First-principles data

Compound, Space group, System, Functional, Remark, Result
sapphire (alumina), -, "nitrogen on the oxygen site paired with a copper interstitial defect, charge +3, spin 3/2, about C1 symmetry, nucleus: O with 4 Al at 1.89 to 2.17 Å and 1 Cu at 1.93 Å, 2.75 Å from the atom with the most spin", HSE06 hybrid DFT, "the sign means little, as η is near 1", CQ(¹⁷O) -3.07 MHz; asymmetry parameter of the electric-field-gradient (EFG) tensor 0.97
monoclinic zirconia, -, "lanthanum on the zirconium site paired with tantalum on the zirconium site, charge +1, spin 1/2, about C1 symmetry, nucleus: Zr with 7 O at 2.03 to 2.27 Å, 2.27 Å from the atom with the most spin", DD-PBE0 on HSE06 geometries, "hardly checked against measurements for such a metal; a lower, rearranged state exists; the isotropic part is numerically unsure by about 3 MHz; the isotropic part lacks core polarization", ⁹¹Zr isotropic hyperfine coupling constant 4.80 MHz
wurtzite AlN, P63mc, "Be on Al's site next to Mg on Al's site, charge -1, spin 1/2, about Cs symmetry, nucleus: Be with 4 N at 1.79 to 1.85 Å, part of the defect, 1.83 Å from the atom with the most spin", DD-PBE0 on HSE06 geometries, -, A_iso(⁹Be) 4.51 MHz; axial hyperfine constant (A∥ − a_iso)/2 of the ⁹Be nucleus -0.89 MHz; beryllium-9 nuclear quadrupole coupling constant (NQCC) 0.45 MHz; spin-up minus spin-down electron count in the atom's Voronoi cell -0.005 electrons
HfSiO4, I41/amd, "Cu on Hf's site, charge +1, spin 2, about C1 symmetry, nucleus: O with 1 Si at 1.62 Å, 1 Cu at 2.06 Å and 1 Hf at 2.17 Å, 2.06 Å from the atom with the most spin", PBEsol on HSE06 geometries, "a lower, rearranged state exists", "¹⁷O isotropic hyperfine coupling constant -11.3 MHz; axial component of the ¹⁷O hyperfine tensor, (A∥ − A_iso)/2 -7.75 MHz; CQ(¹⁷O) 4.82 MHz; spin-up minus spin-down electron count in the atom's Voronoi cell 0.186 electrons"
alpha-quartz GeO2, P3121, "vacancy of Ge next to interstitial H, charge -3, atom: Ge with 5 O at 1.78 to 1.92 Å and 1 Ge at 2.69 Å, 1.9 Å from the defect", r²SCAN ΔSCF, such values missed their lab check; an unsure alignment, "Ge 2p core-level shift (CLS) referenced to the ideal bulk crystal -2.03 eV; Ge 2p BE shift due to initial-state effects, relative to the perfect lattice -1.94 eV"
cubic diamond (carbon), -, "substitutional rhenium dopant, charge 0, spin 1/2, about D2d symmetry, nucleus: C with 4 C at 1.52 to 1.55 Å, 3.93 Å from the atom with the most spin, mean of 4 alike", r²SCAN on HSE06 geometries, in a test radical the isotropic part was over 25% off the all-electron value, isotropic HFCC for ¹³C 4.77 MHz; axial component b of the carbon-13 hyperfine tensor (A∥ = a + 2b) 0.86 MHz
amorphous In-Ga oxide (In:Ga = 1:1), -, "O atom (bonded to 2 In and 1 Ga; 3.95 Å from the defect) at interstitial H (charge +1; as a hydroxyl; nearest metals Ga at 2.4 Å, In at 2.6 Å, In at 2.6 Å, In at 2.7 Å and In at 2.9 Å)", LAK on r²SCAN geometries, "such values missed their lab check; a learned potential made the glass; the sign means little, as η is near 1", nuclear quadrupole coupling constant C_Q of ¹⁷O -2.44 MHz
gas-phase abstraction Ni(Me-amd)2 + H → Ni(CH3NC(CH2)NCH3)(Me-amd) + H2, -, "Me-amd: N,N'-dimethylacetamidinate", PBE0-D3(BJ)//ωB97X-D3(BJ), the same calculation in ωB97M-V missed its lab check on transition metals' reaction enthalpies, ΔHr(T = 298 K) -28.4 kJ mol⁻¹
β-Si3N4(0001) with 6.0 × 10^14 cm⁻² NH2 and 6.0 × 10^14 cm⁻² NH, -, "etch step (*N)2SiF2 + HF(g) + H2O(g) → (*N)SiF3 + *NH + H2O(g) (HF breaking the Si-N back bond, with H2O as the proton's relay; once the site has reacted with 1 HF; the site also has a dative bond to *NH2), 1.50 nm² cell", r²SCAN+rVV10, a proton is already shared or passed in the adsorbed state, zero-point correction to the co-adsorption energy of both molecules before reaction 0.16 eV
In–O cleavage reaction In(OH)2(H2O)–OSi(OH)3 + HF + H3O⁺ in water (indium silicate cluster model), -, "3 further explicit waters, etchant at 1 mol/L, its parts already together, a path on which the metal first binds the new group", PBE0-D3(BJ)/SMD//B3LYP-D4, "this method missed its lab check; includes the metal's uptake of water; the metal may hold too few waters; forms with a further bridge, which can be much lower, were left out", Gibbs energy ΔG of the post-reactive complex relative to the reactants at infinite separation (25 °C) -83.3 kJ mol⁻¹
gas-phase addition W((CH3)3CN)2(N(CH3)2)2 + SiH2Cl2 → W(SiH2ClNC(CH3)3)((CH3)3CN)(N(CH3)2)2Cl, -, -, ωB97M-V//ωB97X-D3(BJ), not checked against measurements, "ΔHr(T = 298 K) -64.5 kJ mol⁻¹; ΔG_rxn (100 °C, 1 bar) 17.9 kJ mol⁻¹; ΔG_rxn (200 °C, 1 bar) 39.3 kJ mol⁻¹; ΔG_rxn (300 °C, 1 bar) 60.3 kJ mol⁻¹; ΔG_rxn (400 °C, 1 bar) 81.1 kJ mol⁻¹"
a-InGaZnO4 (cooling rate 270 K/ps), -, "In atom (bonded to 5 O; to 6 O without the defect; 2.29 Å from the defect) at an O vacancy with one H 2.3 Å away (charge -1; as H on metal; the missing O was bonded to 2 In and 2 Zn; the metals nearest to the vacant site are Zn at 1.6 Å, In at 1.8 Å, Zn at 1.9 Å, In at 2.3 Å and Ga at 3.4 Å)", LAK on r²SCAN geometries, "such values missed their lab check, which had only other elements; a learned potential made the glass; it may ionize in a larger cell; metals trap two of the electrons, and in HSE06 such forms are almost never as stable as charge +1", indium-115 quadrupolar coupling C_Q 239 MHz
the reaction MoP(PF3)4* → Mo(PF3)4* + P* on Mo/N-terminated β-Mo2N(001), -, -, r²SCAN+rVV10//rev-vdW-DF2, this method puts whole depositions too far uphill; a pose with a barely broken bond is lower, ΔEr (each adsorbed species calculated separately) -1.12 eV
Hf(NMe2)4 adsorbed on amorphous Ta2O5 with 4.7 OH per nm², -, "coverage 0.79 per nm², intact", r²SCAN+rVV10, "one small patch, and a learned potential made the glass; the surface is metastable, as it has a lower form; at best metastable, as a reacted form is lower in r2SCAN+rVV10", net charge of the adsorbed species by Bader partitioning 0.17 e; E_vac(after adsorption) − E_vac(before adsorption) 0.02 eV
non-crystalline GeS2, -, "reaction S-S + CH3OH → S-OCH3 + H-S of one molecule with one S-S bond, at one 2.05 Å bond picked as typical, with the attacked S bonded to 1 S and 1 Ge, and the leaving S to 1 S and 1 Ge at an angle of 101° to the bond", PBE0-D3(BJ) on r²SCAN+rVV10 geometries, "barely checked against measurements; a learned potential made the glass; probably about 0.2 eV too low, to judge by coupled cluster on molecules; the highest of 2 saddles", TS energy (relative to the isolated molecule and bare glass) 2.73 eV; transition-state energy above the molecule's lowest state beside the bond 3.00 eV
monoclinic HfO2, P21/c, "S on O's site next to Ti on Hf's site, charge +1, spin 1/2, on the O site with 3 Hf at a mean 2.08 Å, about C1 symmetry, nucleus: Ti with 6 O at 1.87 to 2.45 Å and 1 S at 2.32 Å, part of the defect, 2.32 Å from the atom with the most spin", HSE06 hybrid DFT, transition-metal guests' couplings missed their lab check; this charge is never the stable one, "⁴⁷Ti Fermi contact term a_iso 0.70 MHz; axial component of the ⁴⁷Ti hyperfine tensor, (A∥ − a_iso)/2 -0.65 MHz"
amorphous In-Ga-Zn-O (In:Ga:Zn = 2:3:1), -, "O atom (bonded to 1 In and 3 Ga; 4.00 Å from the defect) at an O vacancy (charge +2; the missing O was bonded to 2 In and 2 Ga; nearest metals Ga at 2.2 Å, In at 2.4 Å, In at 2.5 Å, Ga at 3.0 Å and Ga at 3.3 Å)", LAK on r²SCAN geometries, such values missed their lab check; a learned potential made the glass, nuclear quadrupole coupling constant C_Q of ¹⁷O 2.72 MHz
reaction Rh(CH3)(CO)2* + H* → Rh(CO)2* + CH4* on the Rh(100) surface, -, -, optB88-vdW//rev-vdW-DF2, "the same calculation in rev-vdW-DF2 missed its lab check; the saddle is only one stage's, and another may be higher; DFT didn't follow the whole path", Ea relative to separately adsorbed reactants 0.49 eV
a-GaZnO (Ga:Zn = 5:1), -, "Ga atom (neighbours O at 1.92, 1.93, 2.01 and 2.09 Å; H at 1.55 Å; nearest metal Ga at 2.87 Å; 1.55 Å from the defect) at interstitial H (charge -1; as H on metal; nearest metals Ga at 1.6 Å, Ga at 2.3 Å, Ga at 2.6 Å, Ga at 3.0 Å and Ga at 3.2 Å)", LAK ΔSCF on r²SCAN geometries, "not checked against measurements; a learned potential made the glass; usually not the lowest form at this charge; without the cell's charged background, about 0.2 eV higher per unit of positive charge", core-electron binding energy shift ΔCEBE of Ga 2p from the Ga mean in the defect-free film -0.45 eV
"Si0.5Ge0.5(100)-(2×1), with one H on each dimer atom, then modified (H replaced by F: 4.9 per nm²)", -, "recoil ejection of SiF2 from the surface, kick along the outward normal to the group SiF2 as a whole, which has 2 Si-Si bonds to the surface and whose Si lies 3.01 Å below the highest atom, 1.22 nm² cell at 0 K, one trajectory after a recoil of 5.502 eV", r²SCAN molecular dynamics, -, backward pull on the SiF2 unit 13.3 fs into the trajectory 2.76 eV/Å; backward pull on the SiF2 unit 28.3 fs into the trajectory 3.49 eV/Å; backward pull on the SiF2 unit 47.8 fs into the trajectory 3.09 eV/Å; backward pull on the SiF2 unit 89.8 fs into the trajectory 1.52 eV/Å; backward pull on the SiF2 unit 269.8 fs into the trajectory -0.13 eV/Å; backward pull on the SiF2 unit 383.8 fs into the trajectory -0.12 eV/Å
"dried amorphous SiO2, with strained, exposed Si and 1.4 free OH per nm²", -, "Mg atom (bonded to 6 C, and to O of the surface) of intact adsorbed MgCp2, coverage 0.69 per nm²", PBEsol ΔSCF on r²SCAN+rVV10 geometries, "its lab check passed, but had no case like this; one small patch, and a learned potential made the glass; the surface is metastable, as it has a lower form; partly dissociated, with a bond stretched by over 18%; its calibration, in a metal, may not carry over; at best metastable, as a reacted form is lower", "Mg 2p3/2 binding energy (referenced to the vacuum level of the adsorbate-free surface, calibrated to one measured line) 57.07 eV"
a-InGaO (In:Ga = 1:2), -, "Ga atom (bonded to 4 O; 3.75 Å from the defect) at interstitial H (charge +1; as a hydroxyl; nearest metals Ga at 2.4 Å, Ga at 2.5 Å, In at 2.6 Å, Ga at 2.9 Å and In at 3.3 Å)", HSE06 on r²SCAN geometries, such values missed their lab check; a learned potential made the glass; includes a lasting rearrangement of the glass, C_Q(⁷¹Ga) -30.2 MHz
amorphous In-Ga-Zn-O (In:Ga:Zn = 2:1:3), -, "O atom (bonded to 2 In, 1 Ga and 1 Zn; 2.64 Å from the defect) at interstitial H (charge -1; as H on metal; nearest metals In at 1.8 Å, Ga at 1.9 Å, Zn at 2.5 Å, Zn at 3.2 Å and In at 3.3 Å)", LAK on r²SCAN geometries, such values missed their lab check; a learned potential made the glass; usually not the lowest form at this charge; includes a lasting rearrangement of the glass, nuclear quadrupole coupling constant C_Q of ¹⁷O 2.97 MHz
the reaction CH3CH(CH3)OH* → CH3CH(CH2)OH* + H* on Ir(111) precovered with 1.9 (MeCp) per nm², -, 1.61 nm² cell, r²SCAN+rVV10//rev-vdW-DF2, the same calculation in rev-vdW-DF2 missed its lab check on clean surfaces' barriers, Ea from the adsorbed reactant 0.63 eV